Simulation summary

Formula	Case	Method	Remark	Result
gaseous MoOS2⁻	doublet, anion of: oxodisulfidomolybdenum	ωB97X-D3(BJ)	-	Hirshfeld partial charge on molybdenum 0.46 e; Hirshfeld partial charge on oxygen -0.44 e; per-atom S Hirshfeld charge -0.51 e; Hirshfeld spin population on the Mo atom 1.04; Hirshfeld spin population on the O atom 0.00; Hirshfeld spin density on each sulfur atom -0.02
gaseous Mo(CO)2(PH3)⁺	doublet, cation of: dicarbonyl(phosphine)molybdenum	ωB97X-D3(BJ)	a ground state's spin is unsure	Hirshfeld partial charge on molybdenum 0.65 e; q_Hirshfeld per CO ligand -0.01 e; net charge on coordinated phosphine from Hirshfeld population analysis 0.38 e; Hirshfeld spin population on the Mo atom 0.81; ρ_spin per CO ligand (Hirshfeld) 0.06; Hirshfeld spin population summed over the atoms of the phosphine ligand 0.07
gaseous Mo(N2)	name: (dinitrogen)molybdenum	ωB97X-D3(BJ)	-	Hirshfeld partial charge on molybdenum 0.00 e; Hirshfeld charge on the dinitrogen ligand 0.00 e; Hirshfeld spin population on the Mo atom 5.98; Hirshfeld spin population on the dinitrogen ligand 0.02
gaseous MoO(acac)	name: (acetylacetonato)oxomolybdenum	ωB97X-D3(BJ)	a ground state's spin is unsure	Hirshfeld partial charge on molybdenum 0.62 e; Hirshfeld atomic charge of the terminal O on the Mo centre -0.40 e; total Hirshfeld charge of the acac fragment -0.23 e; Hirshfeld spin population on the Mo atom 1.03; Hirshfeld spin population of the monatomic O ligand on the central Mo -0.02; Hirshfeld spin population on the acetylacetonato ligand -0.01
gaseous MoBr(CO)2⁻	triplet, anion of: bromodicarbonylmolybdenum	ωB97X-D3(BJ)	-	Hirshfeld partial charge on molybdenum 0.16 e; Hirshfeld partial charge on bromine -0.45 e; q_Hirshfeld per CO ligand -0.36 e; Hirshfeld spin population on the Mo atom 1.82; Hirshfeld spin population on the Br atom 0.02; ρ_spin per CO ligand (Hirshfeld) 0.08
gaseous Mo(PhEt)(CO)3	name: tricarbonyl(ethylbenzene)molybdenum	ωB97X-D3(BJ)	-	Hirshfeld partial charge on molybdenum 0.24 e; Hirshfeld charge on the ethylbenzene ligand 0.15 e; q_Hirshfeld per CO ligand -0.13 e
gaseous MoF3Cl3⁻	doublet, anion of: trichlorotrifluoromolybdenum	ωB97X-D3(BJ)	-	Hirshfeld partial charge on molybdenum 0.76 e; algebraically smallest Hirshfeld charge of an individual fluorine atom -0.30 e; max. Hirshfeld charge on one F atom -0.24 e; per-atom Cl Hirshfeld charge -0.32 e; Hirshfeld spin population on the Mo atom 0.79; lowest Hirshfeld atomic spin density among the F atoms -0.01
gaseous Mo(CO)3(PF3)⁻	doublet, anion of: tricarbonyl(trifluorophosphine)molybdenum	ωB97X-D3(BJ)	-	Hirshfeld partial charge on molybdenum 0.07 e; lowest Hirshfeld charge on any carbonyl ligand -0.28 e; most positive Hirshfeld charge on a single CO ligand -0.26 e; q_Hirshfeld(PF3) -0.27 e; Hirshfeld spin population on the Mo atom 0.51; minimum Hirshfeld spin population of an individual coordinated CO 0.03
gaseous MoMeCl2⁻	quintet, anion of: dichloro(methyl)molybdenum	ωB97X-D3(BJ)	-	Hirshfeld partial charge on molybdenum 0.26 e; Hirshfeld partial charge on the methyl (Me) ligand -0.33 e; per-atom Cl Hirshfeld charge -0.47 e; Hirshfeld spin population on the Mo atom 3.63; Hirshfeld spin population on the methyl ligand 0.10; Hirshfeld spin density on each chlorine atom 0.14
gaseous MoO3⁻	doublet, anion of: molybdenum trioxide	ωB97X-D3(BJ)	-	Hirshfeld partial charge on molybdenum 0.60 e; per-atom O Hirshfeld charge -0.53 e; Hirshfeld spin population on the Mo atom 0.97; Hirshfeld spin density on each oxygen atom 0.01
gaseous MoBr4⁻	quartet, anion of: molybdenum tetrabromide	ωB97X-D3(BJ)	-	Hirshfeld partial charge on molybdenum 0.36 e; algebraically smallest Hirshfeld charge of an individual bromine atom -0.37 e; max. Hirshfeld charge on one Br atom -0.31 e; Hirshfeld spin population on the Mo atom 2.48; lowest Hirshfeld atomic spin density among the Br atoms 0.12; highest Hirshfeld-partitioned spin population at a single Br center 0.14
gaseous MoMeCl4	name: tetrachloro(methyl)molybdenum	ωB97X-D3(BJ)	-	Hirshfeld partial charge on molybdenum 0.66 e; Hirshfeld partial charge on the methyl (Me) ligand -0.06 e; algebraically smallest Hirshfeld charge of an individual chlorine atom -0.18 e; max. Hirshfeld charge on one Cl atom -0.09 e; Hirshfeld spin population on the Mo atom 0.81; Hirshfeld spin population on the methyl ligand -0.01
gaseous MoHF	name: fluorohydridomolybdenum	ωB97X-D3(BJ)	-	Hirshfeld partial charge on molybdenum 0.47 e; Hirshfeld partial charge on hydrogen -0.17 e; Hirshfeld partial charge on fluorine -0.30 e; Hirshfeld spin population on the Mo atom 3.88; Hirshfeld spin population on the H atom 0.02; Hirshfeld spin population on the F atom 0.11
gaseous Mo(EtCp)(CO)⁻	triplet, anion of: carbonyl(ethylcyclopentadienyl)molybdenum	ωB97X-D3(BJ)	a ground state's spin is unsure	Hirshfeld partial charge on molybdenum 0.12 e; Hirshfeld charge of the ethylcyclopentadienyl group -0.58 e; total Hirshfeld charge of the carbon monoxide ligand -0.53 e; Hirshfeld spin population on the Mo atom 1.54; Hirshfeld spin population on the ethylcyclopentadienyl ligand 0.25; Hirshfeld ρ_s(CO ligand) 0.22
gaseous Mo(C4H6)(CO)	name: (butadiene)(carbonyl)molybdenum	ωB97X-D3(BJ)	-	Hirshfeld partial charge on molybdenum 0.50 e; Hirshfeld charge on the butadiene ligand -0.26 e; total Hirshfeld charge of the carbon monoxide ligand -0.24 e
gaseous Mo(iPrCp)2	name: bis(isopropylcyclopentadienyl)molybdenum	ωB97X-D3(BJ)	-	Hirshfeld partial charge on molybdenum 0.36 e; Hirshfeld charge on each isopropylcyclopentadienyl ligand -0.18 e; Hirshfeld spin population on the Mo atom 1.64; Hirshfeld spin population on each isopropylcyclopentadienyl ligand 0.18
gaseous Mo(PhEt)(CO)2⁺	doublet, cation of: dicarbonyl(ethylbenzene)molybdenum	ωB97X-D3(BJ)	-	Hirshfeld partial charge on molybdenum 0.47 e; Hirshfeld charge on the ethylbenzene ligand 0.48 e; q_Hirshfeld per CO ligand 0.03 e; Hirshfeld spin population on the Mo atom 0.72; Hirshfeld spin population on the ethylbenzene ligand 0.16; ρ_spin per CO ligand (Hirshfeld) 0.06
gaseous Mo(NtBu)2(OH)2⁺	doublet, cation of: bis(tert-butylimido)dihydroxomolybdenum	ωB97X-D3(BJ)	-	Hirshfeld partial charge on molybdenum 0.95 e; Hirshfeld charge on each tert-butylimido ligand 0.13 e; net charge of each hydroxo group from Hirshfeld population analysis -0.11 e; Hirshfeld spin population on the Mo atom -0.22; lowest Hirshfeld spin population on one tert-butylimido ligand 0.57; highest Hirshfeld spin population on one tert-butylimido ligand 0.67
gaseous MoF4(OH)	name: tetrafluoro(hydroxo)molybdenum	ωB97X-D3(BJ)	-	Hirshfeld partial charge on molybdenum 1.04 e; algebraically smallest Hirshfeld charge of an individual fluorine atom -0.29 e; max. Hirshfeld charge on one F atom -0.20 e; q_Hirshfeld(OH) -0.10 e; Hirshfeld spin population on the Mo atom 0.80; lowest Hirshfeld atomic spin density among the F atoms 0.01
gaseous Mo(CO)5(N2)⁻	doublet, in loosely held pieces, anion of: pentacarbonyl(dinitrogen)molybdenum	ωB97X-D3(BJ)	-	Hirshfeld partial charge on molybdenum 0.11 e; Hirshfeld spin population on the Mo atom 0.34
gaseous MoCl2(CO)⁻	quartet, anion of: carbonyldichloromolybdenum	ωB97X-D3(BJ)	-	Hirshfeld partial charge on molybdenum 0.21 e; per-atom Cl Hirshfeld charge -0.42 e; total Hirshfeld charge of the carbon monoxide ligand -0.38 e; Hirshfeld spin population on the Mo atom 2.55; Hirshfeld spin density on each chlorine atom 0.13; Hirshfeld ρ_s(CO ligand) 0.20
gaseous Mo(CO)4(CNMe)	name: tetracarbonyl(methyl isocyanide)molybdenum	ωB97X-D3(BJ)	-	Hirshfeld partial charge on molybdenum 0.26 e; lowest Hirshfeld charge on any carbonyl ligand -0.16 e; most positive Hirshfeld charge on a single CO ligand -0.07 e; Hirshfeld charge on the methyl isocyanide ligand 0.14 e
gaseous MoBr(CO)⁺	quintet, cation of: bromo(carbonyl)molybdenum	ωB97X-D3(BJ)	-	Hirshfeld partial charge on molybdenum 0.81 e; Hirshfeld partial charge on bromine -0.04 e; total Hirshfeld charge of the carbon monoxide ligand 0.22 e; Hirshfeld spin population on the Mo atom 3.57; Hirshfeld spin population on the Br atom 0.22; Hirshfeld ρ_s(CO ligand) 0.21
gaseous MoBr(CO)4⁻	singlet, anion of: bromotetracarbonylmolybdenum	ωB97X-D3(BJ)	-	Hirshfeld partial charge on molybdenum 0.21 e; Hirshfeld partial charge on bromine -0.42 e; lowest Hirshfeld charge on any carbonyl ligand -0.26 e; most positive Hirshfeld charge on a single CO ligand -0.14 e